Simulation summary

Li3Ni4SbO8 (space group C2/m) (temperature: 300) was studied in Boltzmann equation in PET-OMat, on a structure that the potential relaxed and DFT didn't (remark: without scattering by spins), where its Tr(κL)/3 at 300 K (BTE, ML interatomic potential) equals 3.53 W m-1 K-1, its lattice thermal conductivity along the most conductive direction at 300 K from the Boltzmann transport equation with a machine-learned potential equals 4.09 W m-1 K-1, its smallest eigenvalue of κ_lat (ML potential, phonon BTE, T = 300 K) equals 2.89 W m-1 K-1, its ratio of maximum to minimum directional lattice thermal conductivity at 300 K from the Boltzmann transport equation with a machine learning interatomic potential equals 1.42, its MLIP-BTE average κ_lat at 300 K with no isotope scattering equals 3.55 W m-1 K-1 and its κph(300 K) along a from Boltzmann transport with a machine-learned force field equals 3.28 W m-1 K-1.